r2SCAN gives Sc2NS (R-3m) a formation energy of -2.10 eV/atom.
HSEsol gives Al4BeTe7 (P21) a formation energy of -0.53 eV/atom.
r2SCAN predicts that Ir2Bi5O12 (C2/m) has a formation energy of -1.12 eV/atom.
HSE06 gives W2HfO8 (P-3m1) a formation energy of -2.53 eV/atom.
r²SCAN+U predicts that Ti2MnO5 (P-1) has a formation energy of -2.98 eV/atom.
r2SCAN gives GaInAg2O4 (P-3m1) a formation energy of -1.28 eV/atom.
r2SCAN predicts that TlCuZn2As2S6 (I222) has a formation energy of -0.51 eV/atom.
r²SCAN+rVV10 predicts that Ir4Ge5Te3 (P1) has a formation energy of -0.35 eV/atom.
r2SCAN predicts that Ir2B (P63/mmc) has a formation energy of -0.15 eV/atom.
r²SCAN+U predicts that VB2O4 (C2/c) has a formation energy of -2.55 eV/atom.
HSE06 gives TaAlSiO6 (P42nm) a formation energy of -2.89 eV/atom.
r²SCAN+U predicts that MnCo2NiAg4O8 (P2/m) has a formation energy of -1.04 eV/atom.
r²SCAN+rVV10 predicts that CdMgCs2Br6 (Fm-3m) has a formation energy of -1.68 eV/atom.
r²SCAN+rVV10 gives Zn5Te4S (Imm2) a formation energy of -0.59 eV/atom.
r2SCAN gives PdLi (P-6m2) a formation energy of -0.41 eV/atom.
r2SCAN predicts that Sr4Be2ZrSi3O14 (Cm) has a formation energy of -3.21 eV/atom.